compound  case  theory  remark  result
InGaZnO4 in the amorphous state  O atom (bonded to 1 In, 1 Ga and 1 Zn; 3.01 Å from the defect) at an O vacancy holding one H (charge -1; as H on metal; the missing O was bonded to 2 In and 1 Ga; nearest metals In at 1.9 Å, In at 2.5 Å, Ga at 3.1 Å, Ga at 3.7 Å and Ga at 3.8 Å)  LAK on r2SCAN geometries  such values missed their lab check; a learned potential made the glass; it may ionize in a larger cell; metals trap two of the electrons, and in HSE06 such forms are almost never as stable as charge +1  quadrupole coupling C_Q of ¹⁷O 4.73 MHz
non-crystalline In–Ga–Zn oxide with [In]:[Ga]:[Zn] = 1:3:2  O atom (bonded to 1 In, 1 Ga and 1 Zn; to 1 In, 1 Ga and 2 Zn without the defect; 1.61 Å from the defect) at interstitial H (charge +1; as a hydroxyl; nearest metals Zn at 2.2 Å, Zn at 2.4 Å, Ga at 2.4 Å, Zn at 2.5 Å and Zn at 2.5 Å)  r²SCAN  such values missed their lab check; a learned potential made the glass; the sign means little, as η is near 1  quadrupole coupling C_Q of ¹⁷O 3.95 MHz; field-gradient asymmetry η 0.92
Ga2O3 in the amorphous state  O atom (bonded to 4 Ga; 2.74 Å from the defect) at an O vacancy holding two H (charge +2; as one H on metal and a hydroxyl; the missing O was bonded to 3 Ga; nearest metals Ga at 1.8 Å, Ga at 1.9 Å, Ga at 2.2 Å, Ga at 2.8 Å and Ga at 2.9 Å)  LAK on r2SCAN geometries  such values missed their lab check; a learned potential made the glass  quadrupole coupling C_Q of ¹⁷O 3.50 MHz
amorphous ternary oxide containing indium and gallium in a mole ratio of 3 to 1  O atom (bonded to 1 In and 2 Ga; 3.13 Å from the defect) at an O vacancy (charge +2; the missing O was bonded to 2 In and 1 Ga; nearest metals In at 2.5 Å, In at 2.6 Å, Ga at 2.9 Å, Ga at 3.1 Å and In at 3.5 Å)  HSE06 on r2SCAN geometries  such values missed their lab check; a learned potential made the glass  quadrupole coupling C_Q of ¹⁷O 5.31 MHz
amorphous In-Ga-Zn oxide (In:Ga:Zn = 2:1:1)  O atom (bonded to 1 In, 1 Ga and 2 Zn at 1.89 to 2.47 Å), defect-free, quenched sample 6  r2SCAN with semicore states  such values missed their lab check; a learned potential made the glass  quadrupole coupling C_Q of ¹⁷O 4.59 MHz
amorphous In-Ga-Zn oxide (In:Ga:Zn = 1:1:4)  O atom (bonded to 1 Ga and 2 Zn at 1.85 to 1.90 Å), defect-free, quenched sample 3  r²SCAN  such values missed their lab check; a learned potential made the glass  quadrupole coupling C_Q of ¹⁷O 3.89 MHz; field-gradient asymmetry η 0.41
amorphous In-Ga-Zn oxide (In:Ga:Zn = 4:2:3)  O atom (neighbours In at 2.10 Å (which has 5 O), In at 2.18 Å (5 O), In at 2.18 Å (5 O), In at 2.52 Å (6 O); 2.43 Å from the defect) at an O vacancy holding two H (charge 0; as two H on metals; the missing O was bonded to 3 In; nearest metals In at 1.9 Å, In at 2.2 Å, In at 2.3 Å, Zn at 2.9 Å and Zn at 3.2 Å)  LAK on r2SCAN geometries  such values missed their lab check; a learned potential made the glass  quadrupole coupling C_Q of ¹⁷O 2.14 MHz; field-gradient asymmetry η 0.70
amorphous In-Ga-Zn oxide (In:Ga:Zn = 2:1:3)  O atom (bonded to 1 In and 3 Zn; 3.36 Å from the defect) at an O vacancy (charge +2; the missing O was bonded to 1 In and 2 Zn; nearest metals Zn at 2.2 Å, Zn at 2.3 Å, In at 2.4 Å, Zn at 3.1 Å and In at 3.1 Å)  r²SCAN  such values missed their lab check; a learned potential made the glass  quadrupole coupling C_Q of ¹⁷O -1.87 MHz; field-gradient asymmetry η 0.35